{"compound": "clean TiN(100)", "system": "reaction RuCpEt(CO)2 → Ru(C5H5)(CO)2* + Et* (RuCpEt(CO)2 = dicarbonyl(cyclopentadienyl)(ethyl)ruthenium) at a full inhibitor layer of acetic acid (bound by AcOH → C2H3O2* + ½ H2; 5.6 per nm²), less one molecule per cell,, 1.78 nm² cell", "method": "r2SCAN+rVV10", "remark": "not checked against measurements", "apparent activation energy relative to the separated reactants [eV]": 0.47, "transition-state energy relative to the adsorbed state [eV]": 1.71, "transition-state energy difference between the inhibited and uninhibited surfaces (inhibited − uninhibited, each at its best site) [eV]": 0.80, "ΔEr for forming the adsorbed products from the non-interacting reactants [eV]": -0.46}
{"compound": "bare Ru(0001)", "system": "tricarbonyl(trimethylenemethane)ruthenium adsorbed on a full inhibitor layer of imidazole (bound by imidazole → C3H3N2* + ½ H2; 4.4 per nm²), 1.57 nm² cell, gas at 10 Pa", "method": "transition-state theory on optB88-vdW//r2SCAN+rVV10", "remark": "not checked against measurements; with estimated vibrations", "log10 θeq of the intact molecule at 250 °C, neglecting reactions": -7.0}
{"compound": "bare W(110) slab", "system": "reaction Hf(NMe2)4 → C8H23HfN4* + H* (by C-H scission; Hf(NMe2)4 = tetrakis(dimethylamido)hafnium) at a full inhibitor layer of butanethiol (bound by BuSH → C4H9S* + ½ H2; 6.1 per nm²), 1.48 nm² cell", "method": "r2SCAN+rVV10", "remark": "not checked against measurements; from a constrained structure, not a true saddle", "apparent activation energy relative to the separated reactants [eV]": 6.65, "transition-state energy relative to the adsorbed state [eV]": 7.14, "transition-state energy difference between the inhibited and uninhibited surfaces (inhibited − uninhibited, each at its best site) [eV]": 10.27}
{"compound": "bare Cu(111) slab", "system": "reaction HfCl4 → HfCl3* + Cl* at a full inhibitor layer of pinacolborane (bound by HBpin → BC6H12O2* + ½ H2; 2.7 per nm²), less one molecule per cell,, 1.48 nm² cell, gas at 10 Pa", "method": "transition-state theory on r2SCAN+rVV10", "remark": "not checked against measurements; an unconfirmed saddle; the inhibitors move aside, over an unknown barrier; with estimated vibrations", "Arrhenius parameter Ea for the rate constant from the adsorbed state at 250 °C [eV]": 0.29, "base-10 logarithm of the Arrhenius A factor for reaction from the adsorbed precursor state in s⁻¹ at 250 °C": 13.1, "log10(k/s⁻¹) from the adsorbed state at 250 °C": 10.3, "log10 of the reverse rate constant in s⁻¹ at 250 °C": 6.3, "log10 of the site-normalized forward reaction rate in s⁻¹ at 250 °C, treating the reaction as irreversible": 4.1}
{"compound": "amorphous HfO2 with 6.7 OH/nm²", "system": "reaction [C6H4N3]* + Hf(NMe2)4 → NMe2* + [C6H4N3]Hf(NMe2)3* (Hf(NMe2)4 = tetrakis(dimethylamido)hafnium) at a full inhibitor layer of benzotriazole (bound by benzotriazole + OH* → C6H4N3* + H2O; 4.2 per nm²), 1.19 nm² cell, gas at 10 Pa", "method": "transition-state theory on optB88-vdW//r2SCAN+rVV10", "remark": "not checked against measurements; a product has no bond to the surface, and might desorb; from a constrained structure, not a true saddle; one patch of a glass that a learned potential made; with estimated vibrations", "log10(net TOF / s⁻¹) at 150 °C, without competing reactions": -25.1, "log10(net TOF / s⁻¹) at 250 °C, without competing reactions": -21.8, "log10(net TOF / s⁻¹) at 350 °C, without competing reactions": -19.5}
{"compound": "amorphous SiO2 with 4.1 OH/nm²", "system": "reaction O-H* + Ru(tmm)(CO)3 → O-Ru(CO)3(tmm·H)* (Ru(tmm)(CO)3 = tricarbonyl(trimethylenemethane)ruthenium) at a full inhibitor layer of phenol (bound by phenol + OH* → C6H5O* + H2O; 4.1 per nm²), less one molecule per cell,, 1.45 nm² cell", "method": "r2SCAN+rVV10", "remark": "not checked against measurements; from a constrained structure, not a true saddle; one patch of a glass that a learned potential made; the slab has a lower form", "apparent activation energy relative to the separated reactants [eV]": 1.17, "transition-state energy relative to the adsorbed state [eV]": 1.80, "transition-state energy difference between the inhibited and uninhibited surfaces (inhibited − uninhibited, each at its best site) [eV]": 1.00}
{"compound": "pristine amorphous Al2O3", "system": "reaction Ru(tmm)(CO)3 → Ru(tmm)(CO)2* + CO (Ru(tmm)(CO)3 = tricarbonyl(trimethylenemethane)ruthenium) at a full inhibitor layer of aniline (bound by aniline → C6H6N* + H*; 2.7 per nm²), 1.11 nm² cell", "method": "r2SCAN+rVV10", "remark": "not checked against measurements; an unconfirmed saddle; one patch of a glass that a learned potential made", "apparent activation energy relative to the separated reactants [eV]": 1.72, "transition-state energy relative to the adsorbed state [eV]": 2.70, "transition-state energy difference between the inhibited and uninhibited surfaces (inhibited − uninhibited, each at its best site) [eV]": 1.70}
{"compound": "NH2/NH-terminated amorphous Si3N4 (4.3 NH2/nm², 4.3 NH/nm²)", "system": "reaction C4H7O2* + H2O → nPrCOOH + OH* at a full inhibitor layer of butanoic acid (bound by nPrCOOH + NH2* → C4H7O2* + NH3; 4.3 per nm²), 1.16 nm² cell, gas at 10 Pa", "method": "transition-state theory on rev-vdW-DF2//r2SCAN+rVV10", "remark": "r2SCAN+rVV10 missed its lab check on layers' densities and losses; a higher saddle may lie on the way; a lower path may exist; an unconfirmed saddle; its edge-sharing tetrahedra may be unusually reactive; one patch of a glass that a learned potential made; the slab has a lower form; with estimated vibrations", "Arrhenius parameter Ea for the rate constant from the adsorbed state at 250 °C [eV]": 0.92, "log10(k/s⁻¹) from the adsorbed state at 250 °C": 5.8, "log10 of the reverse rate constant in s⁻¹ at 250 °C": 7.2, "log10 of the reactive sticking coefficient at 250 °C": -5.3}
{"compound": "OH-terminated wz-CoO(0001), 5.7 bridge-bonded OH per nm², a model for cobalt's native oxide", "system": "Hf(NO3)4 adsorbed, 1.40 nm² cell", "method": "transition-state theory on optB88-vdW//r2SCAN+rVV10", "remark": "not checked against measurements; includes a rearrangement of the surface; the adsorbed molecule has a nearly broken bond; this method nearly closes the oxide's gap", "activation energy for molecular desorption from the Arrhenius equation at 250 °C [eV]": 2.64, "log10[k_des,mol (s⁻¹)] at 150 °C": -13.1, "log10[k_des,mol (s⁻¹)] at 250 °C": -7.1, "log10[k_des,mol (s⁻¹)] at 350 °C": -3.0, "log10[k_des,mol (s⁻¹)] at 450 °C": -0.1}
{"compound": "2×1 reconstruction of Si(100) with one NH2 and one H coadsorbed on each dimer and NH2 at the same end of every dimer in a row", "system": "bis(cyclopentadienyl)ruthenium adsorbed, 1.18 nm² cell", "method": "ωB97M-V//r2SCAN+rVV10", "remark": "not checked against measurements", "adsorption energy for molecular (undissociated) adsorption, negative if favorable [eV]": -0.75}
{"compound": "H-terminated Si0.5Ge0.5(100)-(2×1) (one H per dimer atom)", "system": "reaction Ge-H* + MoCl5 → Ge-MoCl4* + HCl, 1.22 nm² cell", "method": "HSE06-D3(BJ)//r2SCAN+rVV10 with a CCSD(T) cluster correction", "remark": "not checked against measurements; one random arrangement of the alloy", "ΔEr for forming the adsorbed products from the non-interacting reactants [eV]": -1.15, "reaction energy including product desorption, relative to the separated reactants [eV]": -1.04, "energy cost of desorbing the volatile by-product [eV]": 0.10}
{"compound": "bare Mo(110) slab", "system": "reaction CH3O3S* → CH3O2S* + O* at a full inhibitor layer of methanesulfonic acid (bound by MeSO3H → CH3SO3* + ½ H2; 5.9 per nm²), 1.54 nm² cell", "method": "RPBE//r2SCAN+rVV10", "remark": "r2SCAN+rVV10 missed its lab check on layers' densities and losses", "activation barrier [eV]": 1.15}
{"compound": "model Ru native oxide: disordered RuO2 overlayer on Ru(0001), 3.8 OH per nm²", "system": "reaction RuCpEt(CO)2 → C9H9O2Ru* + H* (by C-H scission; RuCpEt(CO)2 = dicarbonyl(cyclopentadienyl)(ethyl)ruthenium), 1.57 nm² cell, gas at 10 Pa", "method": "transition-state theory on rev-vdW-DF2//r2SCAN+rVV10", "remark": "this method missed its lab check on sticking probabilities; its electronic state is in doubt; one patch of a glass that a learned potential made; the product can fall back, so it assumes a further step that takes 1 s", "log10(net TOF / s⁻¹) at 150 °C, without competing reactions": 0.8, "log10(net TOF / s⁻¹) at 250 °C, without competing reactions": -2.2, "log10(net TOF / s⁻¹) at 350 °C, without competing reactions": -4.2, "log10(net TOF / s⁻¹) at 450 °C, without competing reactions": -5.6}
{"compound": "bare Rh(111)", "system": "reaction Ru(tmm)(CO)3 → C7H5O3Ru* + H* (by C-H scission; Ru(tmm)(CO)3 = tricarbonyl(trimethylenemethane)ruthenium) at a full inhibitor layer of aniline (bound by aniline → C6H6N* + ½ H2; 3.0 per nm²), 0.99 nm² cell", "method": "r2SCAN+rVV10", "remark": "r2SCAN+rVV10's magnetism here may be an artefact", "reacting C–H bond distance at the saddle point [angstrom]": 1.67, "reacting H–Rh bond distance at the saddle point [angstrom]": 1.57, "reacting C–Rh bond distance at the saddle point [angstrom]": 2.07}
{"compound": "Ge(100)-(2×1), with one H on each dimer atom", "system": "reaction Ge-H* + AsH3 → Ge-AsH2* + H2, 1.28 nm² cell, gas at 10 Pa", "method": "transition-state theory on optB88-vdW//r2SCAN+rVV10", "remark": "r2SCAN+rVV10 missed its lab check on sticking probabilities; a lower path may exist", "log10(net TOF / s⁻¹) at 150 °C, without competing reactions": -14.8, "log10(net TOF / s⁻¹) at 250 °C, without competing reactions": -11.6, "log10(net TOF / s⁻¹) at 350 °C, without competing reactions": -9.4, "log10(net TOF / s⁻¹) at 450 °C, without competing reactions": -7.8}
{"compound": "hexagonal La2O3(0001) surface with a hydroxyl density of 10.0 OH/nm²", "system": "reaction O-H* + HfCl4 → O-HfCl3* + HCl at a full inhibitor layer of aniline (bound by aniline + OH* → C6H6N* + H2O; 3.3 per nm²), 1.20 nm² cell", "method": "r2SCAN+rVV10", "remark": "not checked against measurements; from a constrained structure, not a true saddle; the slab has a lower form; the surface has many forms, and lower ones may exist", "apparent activation energy relative to the separated reactants [eV]": 0.56, "transition-state energy relative to the adsorbed state [eV]": 1.31, "transition-state energy difference between the inhibited and uninhibited surfaces (inhibited − uninhibited, each at its best site) [eV]": 3.04}
{"compound": "amorphous WO3 with 4.1 OH per nm² (a model of tungsten's native oxide)", "system": "bis(ethylbenzene)molybdenum adsorbed, 1.46 nm² cell", "method": "r2SCAN+rVV10", "remark": "not checked against measurements; an electron probably moves on adsorption; one patch of a glass that a learned potential made; the adsorbed molecule is an ion", "adsorption energy for molecular (undissociated) adsorption, negative if favorable [eV]": -1.76}
{"compound": "bare Co(0001) slab", "system": "reaction [C4H9O3P]H* + Hf(NMe2)4 → [C4H9O3P]Hf(NMe2)3* + HNMe2 (Hf(NMe2)4 = tetrakis(dimethylamido)hafnium) at a full inhibitor layer of butylphosphonic acid (bound by BuPO3H2 → PC4H10O3* + ½ H2; 5.4 per nm²), 1.47 nm² cell, gas at 10 Pa", "method": "transition-state theory on rev-vdW-DF2//r2SCAN+rVV10", "remark": "not checked against measurements; a structure isn't fully relaxed; from a constrained structure, not a true saddle; with estimated vibrations", "Arrhenius parameter Ea for the rate constant from the adsorbed state at 250 °C [eV]": 4.84, "log10(k/s⁻¹) from the adsorbed state at 250 °C": -36.7, "log10 of the reactive sticking coefficient at 250 °C": -52.0}